Computed values

compound  space group  case  functional  remark  calculated energy band gap [eV]  experiment
orthorhombic CsPSO2  Immm, No. 71  -  B1WC  -  4.75  -
Ac4AsPH4Br2  C2/m  -  r²SCAN  -  1.90  -
rhombohedral TlBiS2  R-3m, No. 166  at 0.5 GPa  GGA-PBEsol  doubtful: the gap is so narrow that the bands may be crossed or inverted  0.11  TlBiS2 (R-3m) at ambient pressure: band gap 0.4 eV
NiB4  R-3m  -2% biaxial strain in the (0001) plane  HSE  -  0.00  -
monoclinic Au2Al2Se3Te  C2, No. 5  -  SCAN  -  1.25  -
cubic Mg3ZnO4  Pm-3m, No. 221  -  WC  -  2.28  -
Sr2NbO4  I4/mmm  -  HSEsol  -  0.00  -
monoclinic BaCaSr2Au8  C2/m, No. 12  -  HISS  -  0.00  -
trigonal Sn2Si3C4Ge  P3m1, No. 156  -0.5% uniaxial strain along [11-20]  HSE  -  0.00  -
tetragonal TiSi3C4  P-4m2, No. 115  at 8 GPa  WC  -  0.93  -
rocksalt YN  Fm-3m, No. 225  +3% uniaxial strain along [001], other dimensions held  HISS  -  1.61  unstrained YN (Fm-3m): band gap 1.5 eV
tetragonal Cd2ZnSeTe2  I-4m2, No. 119  on the lattice of Hg2ZnSeTe2  HSE  -  1.47  -